Relaxed structures from a DFT study of these cases:
- an inhibitor layer of (dimethylamino)trimethylsilane (bound by SiMe3(NMe2) → SiC5H14N* + ½ H2) on bare tetragonal W2N(001), of the β-Mo2N type
- a full inhibitor layer of (dimethylamino)trimethylsilane (bound by SiMe3(NMe2) → SiC5H14N* + ½ H2) on bare tetragonal W2N(001), of the β-Mo2N type

They can include metastable forms and reference structures, such as a clean host or a free molecule. Learned potentials proposed many of the starting structures, and made any amorphous part.

A slab (C10H28N34Si2W64), relaxed in r2SCAN+rVV10 with the first 48 atoms held:
138
Lattice="12.1025 0 0 0 12.1025 0 0 0 25" pbc="T T F"
W 3.026 0 6
W 9.077 0 6
W 0 3.026 6
W 6.051 3.026 6
W 3.026 6.051 6
W 9.077 6.051 6
W 0 9.077 6
W 6.051 9.077 6
N 4.538 1.513 6.143
N 10.59 1.513 6.143
N 1.513 4.538 6.143
N 7.564 4.538 6.143
N 4.538 7.564 6.143
N 10.59 7.564 6.143
N 1.513 10.59 6.143
N 7.564 10.59 6.143
W 0 0 6.286
W 6.051 0 6.286
W 3.026 3.026 6.286
W 9.077 3.026 6.286
W 0 6.051 6.286
W 6.051 6.051 6.286
W 3.026 9.077 6.286
W 9.077 9.077 6.286
W 1.513 1.513 7.96
W 7.564 1.513 7.96
W 4.538 4.538 7.96
W 10.59 4.538 7.96
W 1.513 7.564 7.96
W 7.564 7.564 7.96
W 4.538 10.59 7.96
W 10.59 10.59 7.96
N 3.026 0 8.103
N 9.077 0 8.103
N 0 3.026 8.103
N 6.051 3.026 8.103
N 3.026 6.051 8.103
N 9.077 6.051 8.103
N 0 9.077 8.103
N 6.051 9.077 8.103
W 4.538 1.513 8.246
W 10.59 1.513 8.246
W 1.513 4.538 8.246
W 7.564 4.538 8.246
W 4.538 7.564 8.246
W 10.59 7.564 8.246
W 1.513 10.59 8.246
W 7.564 10.59 8.246
N 4.528 4.545 10.041
N 1.526 7.554 10.028
N 1.519 1.516 10.055
N 7.554 1.51 10.084
W 3.039 3.039 10.133
W 9.077 3.017 10.145
N 10.598 4.547 10.075
W 6.03 6.035 10.124
W 0.04 6.08 10.126
N 7.559 7.572 10.063
W 2.994 9.048 10.133
W 9.085 9.09 10.138
N 4.529 10.574 10.062
N 10.6 10.595 10.064
W 0.011 12.093 10.114
W 6.052 12.094 10.143
W 3.027 0.004 10.326
W 12.093 3.031 10.326
W 9.071 6.041 10.316
W 6.051 9.082 10.345
W 9.078 12.097 10.347
W 6.046 3.05 10.355
W 3.034 6.071 10.406
W 0.018 9.074 10.364
W 10.555 7.508 11.949
W 4.542 1.501 11.953
W 10.603 1.503 11.975
W 1.466 4.521 11.965
W 7.575 4.548 11.967
W 1.544 10.642 12.031
W 7.562 10.597 11.976
W 7.574 1.523 12.083
W 1.5 1.552 12.055
W 10.539 4.499 12.077
W 4.581 7.579 12.067
W 7.611 7.559 12.057
W 10.543 10.538 12.093
W 4.559 10.671 12.064
W 4.526 4.532 12.154
W 1.411 7.625 12.188
N 12.08 0.006 12.265
N 3.036 3.013 12.301
N 6.095 6.026 12.27
N 12.075 6.021 12.291
N 3.043 9.092 12.266
N 6.08 0.023 12.381
N 9.071 3.005 12.374
N 9.058 9.054 12.358
H 10.723 10.869 14.221
C 4.721 7.529 14.282
H 3.719 11.4 14.336
H 1.897 0.808 14.448
H 7.403 4.89 14.446
C 1.1 7.839 14.368
N 1.692 10.81 14.384
H 2.378 3.797 14.47
N 4.364 4.55 14.458
H 2.504 5.578 14.471
H 5.406 8.324 14.617
H 10.319 9.155 14.624
H 3.457 9.642 14.584
H 0.226 0.234 14.66
H 4.303 2.444 14.666
H 0.276 7.166 14.658
H 3.744 7.785 14.702
H 5.924 3.142 14.772
C 3.093 10.634 14.832
C 1.263 0.024 14.903
C 2.935 4.654 14.862
C 10.957 10.002 14.89
H 1.96 7.496 14.96
C 4.884 3.292 15.052
H 7.678 6.488 15.113
Si 0.653 9.473 15.082
C 7.066 5.587 15.227
Si 5.239 6.007 15.167
H 10.581 10.39 15.844
H 3.184 10.792 15.914
H 1.409 0.083 15.988
H 2.833 4.643 15.953
H 4.787 3.303 16.145
H 7.325 5.127 16.185
C 0.969 9.466 16.939
C 4.721 6.13 16.974
H 3.695 6.483 17.096
H 1.977 9.126 17.185
H 5.373 6.874 17.443
H 0.274 8.752 17.392
H 0.802 10.43 17.426
H 4.838 5.203 17.541
